Computed values

Within HSE06, with a core hole, hexagonal Ba4Al8O15 (P6322, No. 182) (element: O) is found to have a range of the O 1s binding energies over the sites in HSE06 of 0.42 eV.